mBEEF gives LaZnGa₂ (space group No. 123) a near-Fermi-level density of states (DOS, window half-width ≈ 0.2 eV) of 0.442 states/eV per atom and a Fermi velocity averaged over the Fermi surface of 6.089 10⁵ m/s. WC predicts that ScLa (space group P-3m1) has a near-Fermi-level density of states (DOS, window half-width ≈ 0.2 eV) of 1.689 states/eV per atom and a Fermi velocity averaged over the Fermi surface of 1.921 10⁵ m/s. r2SCAN+rVV10 gives Ti₂AlN (space group No. 166) a near-Fermi-level density of states (DOS, window half-width ≈ 0.2 eV) of 0.430 states/eV per atom, a Fermi velocity averaged over the Fermi surface of 3.526 10⁵ m/s, a Drude ħω_p (rms average over x, y and z) of 3.782 eV, an unscreened plasma energy in the basal plane of 3.791 eV, an intraband plasma energy for polarisation parallel to the c axis of 3.763 eV and a direction-averaged ρλ of 14.90 10⁻¹⁶ Ω m². r2SCAN+SOC predicts that Pd₈Te (space group No. 139) (+1% [001] uniaxial strain) has a near-Fermi-level density of states (DOS, window half-width ≈ 0.2 eV) of 0.965 states/eV per atom.